DFT results

At the PBEsol level, the (001) surface of SnS (P4/nmm) (17.2 Å film) shows an ionization energy of 4.30 eV. In experiments on SnS (Pnma), the ionisation energy is 4.71 eV (single crystal, 300 K, XPS).

At the r²SCAN level, the (001) surface of LiLuF4 (I41/a) (10.5 Å film) shows an ionization energy of 8.93 eV.

At the HSE06 level, mercuric sulfide(100) (Pmmn, No. 59) (film thickness 8.4 Å) shows an ionization energy of 6.30 eV. Experiment gives HgS (phase not stated) an ionisation energy of 5.9 eV (photoelectric threshold).

At the TM level, Y₂SrF₈(001) (C2, No. 5) (film thickness 15.4 Å) shows an ionization energy of 7.98 eV.

According to PBEsol+D3, cubic barium fluoride(110) (Fm3̄m, No. 225) (film thickness 4.3 Å) (remark: doubtful: the pseudopotential, basis or grid may have caused an error) has an ionization energy of 6.55 eV.

According to sX-LDA, a sheet of RhInBr₆ (C2, No. 5) (1-layer-thick film) has an ionization energy of 7.85 eV.

At the LDA level, ordered Sn₀.₅Ge₀.₅Se₀.₅Te₀.₅(010) (R3m, No. 160) (film thickness 4.2 Å) shows an ionization energy of 4.91 eV.

At the PBEsol level, CdNa₂GeO₄(100) (I4̄, No. 82) (film thickness 5.1 Å) shows an ionization energy of 5.02 eV.

At the PBEsol level, OsCrTlO₆(112̄0) (P312, No. 149) (film thickness 5.1 Å) shows an ionization energy of 6.07 eV.

At the r²SCAN level, AuSrP(112̄0) (P6̄m2, No. 187) (film thickness 4.3 Å) shows an ionization energy of 3.41 eV.

According to OFR2, zinc metatitanate(110) (Cmc2₁, No. 36) (film thickness 11.8 Å) has an ionization energy of 6.86 eV.

According to LDA, a sheet of Pt₃SeS₅ (Cm, No. 8) (1-layer-thick film) (remark: doubtful) has an ionization energy of 6.25 eV.

At the SOGGA level, ZnSr₂PAs(100) (P2₁/m, No. 11) (film thickness 14.1 Å) shows an ionization energy of 2.94 eV.

At the PBEsol level, a (110) film of BaInTaO5 (about 11 Å thick (on the ordered crystal's own axes)) shows an ionization energy of 5.41 eV.

According to HSEsol, a sheet of ordered Sn₀.₅Ge₀.₅Te (remark: doubtful) has an ionization energy of 4.49 eV.

According to PBEsol, the (100) surface of Mg2AgAlS4 (I-42m) (5.7 Å film) has an ionization energy of 6.10 eV.